DFT results

compound & space group & functional & result \\
\hline
Co1 O24 P6 W3 & R3 & r2SCAN+U & minimum P–O interatomic distance 1.47 Å; minimum W–O interatomic distance 1.89 Å; minimum Co–O interatomic distance 2.05 Å \\
Au5 Ga3 La1 & Cmcm & r2SCAN & unscreened Drude plasma energy 4.01 eV; smallest principal value of unscreened ħω_p 3.41 eV; lowest bulk plasmon energy 11.35 eV; localized surface plasmon resonance quality factor −ε1/ε2 at 633 nm 0.44; solar absorptance of an opaque sample 35 %; visible light transmittance of a 10 nm film 25 % \\
Br4 I1 Rb5 & Immm & r2SCAN+rVV10 & DOS effective mass md* of the conduction band 0.37 m0; electron effective density of states (Nc) at 300 K 5.7e+18 per cm³; energy separation to the next conduction band 1.12 eV; hole effective mass mh* 2.9 m0; DOS effective mass m*_DOS (holes) 4.6 m0; effective DOS Nv (T = 300 K) 2.5e+20 per cm³ \\
Ni7 Rh2 Y3 & R3̄m & r2SCAN & μ_Rh 0.49 μ_B \\
Bi2 I1 Lu1 O4 & P4/mmm & HSE06 & theoretical Eg (direct) 2.75 eV; theoretical Eg (with SOC) 1.78 eV; theoretical lowest direct energy gap with spin–orbit effects 2.02 eV \\
Ag4 Sn2 Sr3 & C2/m & r2SCAN & formation energy -0.41 eV/atom \\
Al2 C1 Y6 & Fm3̄m & r2SCAN & free-carrier plasma frequency 2.37 eV; root mean square (RMS) electron velocity on the Fermi surface 2.61 ×10⁵ m/s; ρ0λ product 24.4 ×10⁻¹⁶ Ω m² \\
Bi2Ti2O7 & C2/m & r2SCAN & distance to the convex hull 47 meV/atom; cohesive energy Ec 5.46 eV/atom; density ρ 6.47 g/cm³; E_form (SOC) -2.295 eV/atom \\